Simulation summary

We ran DFT-r2SCAN on a single Mg atom inserted into an organosilicate glass network (SiCOH) with a 2:3 ratio of methyl groups to Si atoms (for q = +1, averaged over cells with only the lowest-energy site of each counted) (remark: this method missed its lab check; the glass is a bond-switching model) and found that its nearest-neighbor distance of Mg is 2.13 Å. We ran DFT-r2SCAN on a single Mg interstitial in silicon-rich amorphous SiN:H with 13% H content (for q = +2, averaged over cells with only the lowest-energy site of each counted) (remark: this method missed its lab check; the glass is a bond-switching model) and found that its nearest-neighbor distance of Mg is 1.99 Å. We ran DFT-r2SCAN on substitutional Mg on the Ni sublattice at an anti-phase boundary on (110) in nickel monoaluminide (NiAl) (space group Pm-3m) (fault vector 1/2[1-11], slid laterally off the ideal configuration) and found that its nearest-neighbour distance of Mg at the site closest to the fault plane is 2.551 Å, its Bader charge of Mg far from the fault is 1.56 e, its Mg nearest-neighbour distance far from the fault plane is 2.605 Å and its relaxation volume Ω_rel in the bulk-like region distant from the fault is 9.2 Å³. When Mg on Al's site at the threading edge (a-type) dislocation in AlN (space group P63mc) (Burgers vector 1/3⟨11-20⟩, line along [0001], glide plane (1-100), core structure: 4 ring, one defect per 10.0 Å of line) is calculated with DFT-r2SCAN, the nearest-neighbor distance of Mg in bulk, q = -1 is 2.02 Å and the Löwdin charge of Mg in the bulk, charge state -1 is 1.65 e.